{"compound": "CrTi3Zr2", "space_group": "R-3m", "method": "OFR2", "total magnetic moment per atom [μB per atom]": 0.27}
{"compound": "CsCl-type FeRh", "method": "vdW-DF-cx", "total magnetic moment per atom [μB per atom]": 2.10, "experiment": "saturation moment per atom 1.85 μB (CsCl-type, polycrystal, 52.0 at.% Rh; high-temperature ferromagnetic phase, extrapolated to 0 K, magnetization)"}
{"compound": "Fe3Mn2Pd3", "space_group": "Pmmm", "system": "biaxial ε_∥ = -0.8%, (001) plane", "method": "DFT (PBEsol)", "remark": "not the ground state", "total magnetic moment per atom [μB per atom]": 2.05}
{"compound": "BaCuF6", "space_group": "R-3m", "method": "DFT (r2SCAN)", "total magnetic moment per atom [μB per atom]": 0.12}
{"compound": "ClCu2N", "space_group": "P-6m2", "method": "DFT-LDA", "total magnetic moment per atom [μB per atom]": 0.00}
{"compound": "FeNiPd2", "space_group": "P4/mmm", "system": "biaxial ε_∥ = +2%, (001) plane", "method": "DFT-LDA", "total magnetic moment per atom [μB per atom]": 1.12}
{"compound": "Au4CoCu3", "space_group": "Pmmm", "method": "DFT (r2SCAN)", "total magnetic moment per atom [μB per atom]": 0.26}
{"compound": "PuTl3", "space_group": "Pm-3m", "system": "biaxial ε_∥ = +4.5%, (111) plane", "method": "DFT-LDA", "total magnetic moment per atom [μB per atom]": 0.00}
{"compound": "Ba4O8RuTi", "space_group": "Cmmm", "system": "uniaxial [010] strain of -0.5%", "method": "DFT-LDA", "total magnetic moment per atom [μB per atom]": 0.14}
{"compound": "VPtSe3Te", "space_group": "C2/m", "method": "r2SCAN+rVV10", "total magnetic moment per atom [μB per atom]": 0.23}
{"compound": "Na6CrS4", "space_group": "P63mc", "system": "spins ferromagnetic", "method": "DFT (r2SCAN)", "total magnetic moment per atom [μB per atom]": 0.36}
{"compound": "GeNi2O4", "space_group": "Fd-3m", "system": "at 5 GPa", "method": "DD-r2SCANH", "total magnetic moment per atom [μB per atom]": 0.57}
{"compound": "CoCrF6", "space_group": "R-3", "method": "PBEsol+SOC", "total magnetic moment per atom [μB per atom]": 0.12}
{"compound": "BaVF6", "space_group": "R-3", "method": "GAM", "remark": "doubtful", "total magnetic moment per atom [μB per atom]": 0.12}
{"compound": "Co8Nb", "space_group": "I4/mmm", "system": "constrained to the NbRu8 lattice", "method": "DFT (r2SCAN)", "total magnetic moment per atom [μB per atom]": 1.59}
{"compound": "FeLaO3", "space_group": "R-3c", "system": "spin spiral with a rotation angle of 90°", "method": "DFT (PBEsol)", "total magnetic moment per atom [μB per atom]": 0.00, "experiment": "FeLaO3 (orthorhombic perovskite, Pnma): saturation moment per atom 0.0088 μB (single crystal, in a saturating field, weak ferromagnetic moment of canted antiferromagnet, bulk)"}
{"compound": "Al4Ni5Ru", "space_group": "P3m1", "method": "hybrid DFT (HSE06)", "total magnetic moment per atom [μB per atom]": 0.33}
{"compound": "CaIrLa2O6", "space_group": "R-3", "method": "HSE12", "total magnetic moment per atom [μB per atom]": 0.10}
{"compound": "Cs2F6Mo", "space_group": "P-3m1", "method": "DFT (r2SCAN)", "total magnetic moment per atom [μB per atom]": 0.22}
{"compound": "Pt5Co2Sn", "space_group": "I4/mmm", "method": "DFT (PBEsol)", "total magnetic moment per atom [μB per atom]": 0.57}
{"compound": "CoGe2Ni2Ti", "space_group": "P4mm", "system": "constrained to the TiPdNi2Ge2 lattice", "method": "PBEsol+SOC", "total magnetic moment per atom [μB per atom]": 0.38}
{"compound": "Ce2O2S", "space_group": "P-3m1", "system": "biaxial ε_∥ = +3%, (0001) plane", "method": "DFT (r2SCAN)", "total magnetic moment per atom [μB per atom]": 0.40}
{"compound": "CoNi2Cu2Al5", "space_group": "P4mm", "method": "MS1", "total magnetic moment per atom [μB per atom]": 0.09}
{"compound": "Fe13Ni", "space_group": "Amm2", "system": "biaxial ε_∥ = +0.75%, (100) plane", "method": "DFT (r2SCAN)", "remark": "doubtful: it relaxed to a cell whose proportions differ from the given one's by over 8%", "total magnetic moment per atom [μB per atom]": 2.66}